Computed values

formula  case  theory  remark  result
HBr(ads) → Br(ads) + H(ads) on Mo(321) with 7.2 Br atoms per nm² preadsorbed  1.11 nm² cell  rev-vdW-DF2  the saddle is mainly another motion than the bond's breaking  transition-state Br–H bond length for the bond being broken 1.50 Å; imaginary frequency of the transition state (magnitude, rigid slab) 502 cm-1; net Bader charge on the adsorbate in the activated complex -0.06 e; change in forward activation energy on including zero-point energy -0.05 eV
regular Al-O bond near the interface of Al2O3 on 4H-SiC(0001)  1.3 Å into the amorphous Al2O3 from interface 1, the Si face, (0001), of 4H-SiC against Al2O3, total charge 0, reaction: Al-O + H2O → Al-OH + H-O  DFT (r2SCAN)  one path at one site in one model; an end point may not be fully relaxed; not checked against measurements  forward energy barrier 1.22 eV; ETS − EFS 0.21 eV; energy difference between final and initial states, E_f − Ei 1.00 eV